Calculated properties

When an O atom (bonded to 3 In and 1 Zn; 3.87 Å from the defect) at interstitial H (charge -1; as a hydroxyl; nearest metals Ga at 2.4 Å, Ga at 2.5 Å, In at 2.6 Å, In at 2.7 Å and Zn at 3.2 Å) in amorphous In-Ga-Zn oxide (In:Ga:Zn = 3:1:2) is calculated with r2SCAN (remark: such values missed their lab check; a learned potential made the glass; it may ionize in a larger cell; metals trap two of the electrons, and in HSE06 such forms are almost never as stable as charge +1), the ¹⁷O QCC (C_Q) is 1.83 MHz and the electric field gradient asymmetry parameter is 0.32.

We ran rev-vdW-DF2 on solid Y(C13H28N3)3 (C13H28N3 has SMILES CC(C)N=C([N-]C(C)C)N(C(C)C)C(C)C) (molecular crystal, space group P21/c, 4 formula units per primitive cell, hypothetical packing copied from the Ce analogue) (remark: this method missed its lab check on differences between like compounds; this functional's sublimation energies depend on the pseudopotentials) and found that its sublimation energy at 0 K without ZPE is 181.6 kJ/mol, its subl. enthalpy (298 K, ΔE<sub>static</sub> − 2RT approximation) is 176.7 kJ/mol, its static sublimation energy without molecular relaxation is 189.8 kJ/mol and its conformational energy change from the in-crystal to the relaxed gas-phase geometry is -8.1 kJ/mol.

We ran r2SCAN on an O atom (bonded to 2 In and 1 Ga; 3.84 Å from the defect) at an O vacancy with one H 3.1 Å away (charge -1; as H on metal; the missing O was bonded to 3 Ga; the metals nearest to the vacant site are Ga at 1.6 Å, Ga at 2.3 Å, Ga at 2.6 Å, Ga at 3.0 Å and Zn at 3.2 Å) in amorphous In-Ga-Zn oxide (In:Ga:Zn = 1:4:1) (remark: such values missed their lab check; a learned potential made the glass; it may ionize in a larger cell; metals trap two of the electrons, and in HSE06 such forms are almost never as stable as charge +1; includes a lasting rearrangement of the glass) and found that its ¹⁷O QCC (C_Q) is 5.54 MHz and its electric field gradient asymmetry parameter is 0.29.

We ran HSE06 on Sb on Hf's site in HfZrO4 (space group Pc) (net spin 1 μB at charge -2 and 0 μB at charge -3, in a metastable form at charge -2) (remark: one charge is never the lowest (negative U); the same atoms are lower as another defect; such energies were too low in their lab check) and found that its vertical defect-to-conduction-band transition energy, initial charge -3 is 2.15 eV.